First-principles data

## MnPt7Si2 [I4/mmm]
WC results
average DOS within approximately ±0.2 eV of the Fermi level: 0.432 states/eV per atom
near-E_F spin polarization: 7.76 %
maximum spin magnetic moment on a single atom: 3.925 μ_B

## L21 FeCo2Ge
LDA results
remark: doubtful: the average over energy may be far from the value at the Fermi level itself, and can even change the other way
average DOS within approximately ±0.2 eV of the Fermi level: 1.472 states/eV per atom

## Ti6O [P-31m], +2% uniaxial strain along [0001]
PBEsol results
average DOS within approximately ±0.2 eV of the Fermi level: 0.787 states/eV per atom
E_strain: 4.394 meV atom⁻¹
longitudinal stress in uniaxial tension (+) or compression (−): 4.513 GPa

## La2Rh4GaAl3 [P-4m2]
PBEsol results
average DOS within approximately ±0.2 eV of the Fermi level: 0.552 states/eV per atom
Hill shear modulus: 30.74 GPa
Young's modulus (Voigt–Reuss–Hill average): 85.14 GPa
C11: 172.9 GPa
C12: 91.01 GPa
C13: 102.4 GPa

## Ta2PdSi2 [P4/mbm]
PBEsol results
average DOS within approximately ±0.2 eV of the Fermi level: 0.496 states/eV per atom

## TlGeTe3 [P21/m], at 1 GPa
PBEsol results
remark: doubtful: the cells may differ in a second way, such as a distortion that only some of them made, so their differences needn't come from the stated change
average DOS within approximately ±0.2 eV of the Fermi level: 0.382 states/eV per atom

## NbCo2Fe [P4/mmm]
MS1 results
remark: not the ground state
average DOS within approximately ±0.2 eV of the Fermi level: 0.627 states/eV per atom
average Fermi velocity: 3.914 10⁵ m/s
near-E_F spin polarization: -26.50 %
maximum spin magnetic moment on a single atom: 2.822 μ_B

## FePtNiSi3 [Pmm2]
LDA results
average DOS within approximately ±0.2 eV of the Fermi level: 0.650 states/eV per atom

## NbSi3C2Ge2 [P-4m2]
MS2 results
remark: doubtful
average DOS within approximately ±0.2 eV of the Fermi level: 0.340 states/eV per atom

## ordered Hf0.25Ti0.75Ge [Pmmm], under +3.38% shear between [100] and [010]
LDA results
average DOS within approximately ±0.2 eV of the Fermi level: 0.547 states/eV per atom
E_strain: 2.052 meV atom⁻¹
shear stress: 1.208 GPa

## Nb4MoIr3 [I4/mmm]
rev-vdW-DF2 results
average DOS within approximately ±0.2 eV of the Fermi level: 1.052 states/eV per atom

## TaSi2 [C2/m], in the unit cell of TaAs2
PBEsol results
average DOS within approximately ±0.2 eV of the Fermi level: 0.581 states/eV per atom

## MnPd2PtNi4 [P4/mmm]
LDA results
average DOS within approximately ±0.2 eV of the Fermi level: 1.648 states/eV per atom
near-E_F spin polarization: -14.64 %
Hill shear modulus: 90.28 GPa
Young's modulus (Voigt–Reuss–Hill average): 238.2 GPa
C11: 310.6 GPa
C12: 188.0 GPa

## Sn2TiSe6 [P-31m]
rev-vdW-DF2 results
average DOS within approximately ±0.2 eV of the Fermi level: 0.486 states/eV per atom

## HfVS2Se2 [P-3m1]
rVV10 results
average DOS within approximately ±0.2 eV of the Fermi level: 0.317 states/eV per atom
near-E_F spin polarization: 73.96 %
Hill shear modulus: 23.54 GPa
Young's modulus (Voigt–Reuss–Hill average): 58.69 GPa
C11: 115.4 GPa
C12: 32.04 GPa

## In2AlSb3 [I4/mmm], +3% axial strain in the [110] direction
revTPSS results
average DOS within approximately ±0.2 eV of the Fermi level: 0.595 states/eV per atom

## Ti2Co3Ni2Al3 [P4mm]
PBEsol results
average DOS within approximately ±0.2 eV of the Fermi level: 0.754 states/eV per atom
near-E_F spin polarization: 3.40 %
maximum spin magnetic moment on a single atom: 0.457 μ_B

## Au3Ge [Imm2]
r2SCAN results
average DOS within approximately ±0.2 eV of the Fermi level: 0.336 states/eV per atom
average Fermi velocity: 8.121 10⁵ m/s
Hill shear modulus: 16.81 GPa
Young's modulus (Voigt–Reuss–Hill average): 47.60 GPa
total energy with respect to the Pmmn structure: -28.59 meV atom⁻¹
Poisson's ratio ν_H in the Hill approximation: 0.416

## KBiN2 [Fd-3m]
WC results
average DOS within approximately ±0.2 eV of the Fermi level: 0.881 states/eV per atom

## LaZn4Ga2 [Cmmm], at 5 GPa
HSE06 results
average DOS within approximately ±0.2 eV of the Fermi level: 0.262 states/eV per atom

## ScAg5 [C2/m], (010)-plane biaxial strain: +2%, cell clamped out of plane
HSEsol results
average DOS within approximately ±0.2 eV of the Fermi level: 0.388 states/eV per atom
E_strain: 8.252 meV atom⁻¹
mean in-plane stress σ_∥ (positive = tensile): 3.626 GPa

## Mn2AlAu [P4/mmm], in the unit cell of Mn2AlZn
r2SCAN results
average DOS within approximately ±0.2 eV of the Fermi level: 0.756 states/eV per atom
average Fermi velocity: 3.570 10⁵ m/s
near-E_F spin polarization: -55.31 %
maximum spin magnetic moment on a single atom: 3.249 μ_B

## HfCoSi [R-3m]
HSE06 results
average DOS within approximately ±0.2 eV of the Fermi level: 0.212 states/eV per atom

## In2GeS4 [I-4m2], at 8 GPa
r2SCAN results
average DOS within approximately ±0.2 eV of the Fermi level: 0.138 states/eV per atom

## ordered Cd0.5Hg0.5SnSe2 [P2/m]
HSE06 results
average DOS within approximately ±0.2 eV of the Fermi level: 0.167 states/eV per atom

## TiTa2NiSi4 [Pm]
GAM results
average DOS within approximately ±0.2 eV of the Fermi level: 0.376 states/eV per atom

## Ba2N [R-3m]
vdW-DF3-opt2 results
average DOS within approximately ±0.2 eV of the Fermi level: 0.656 states/eV per atom
average Fermi velocity: 2.754 10⁵ m/s

## TaPd6Al [P4/mmm], +2% uniaxial strain along [001]
HSE06 results
average DOS within approximately ±0.2 eV of the Fermi level: 0.104 states/eV per atom

## Zr2BC [Cmcm]
MS1 results
average DOS within approximately ±0.2 eV of the Fermi level: 0.330 states/eV per atom

## YbAg2 [Fd-3m]
PBEsol results
remark: doubtful: two programs disagree under PBEsol
average DOS within approximately ±0.2 eV of the Fermi level: 0.656 states/eV per atom

## NbNi8 [I4/mmm], (100) in-plane biaxial strain of +1.5%
r2SCAN results
average DOS within approximately ±0.2 eV of the Fermi level: 1.008 states/eV per atom
near-E_F spin polarization: -59.98 %
maximum spin magnetic moment on a single atom: 0.400 μ_B

## RhCo2 [Fd-3m]
PBEsol results
average DOS within approximately ±0.2 eV of the Fermi level: 1.210 states/eV per atom
near-E_F spin polarization: -78.61 %
Hill shear modulus: 98.32 GPa
Young's modulus (Voigt–Reuss–Hill average): 260.6 GPa
C11: 364.8 GPa
C12: 189.8 GPa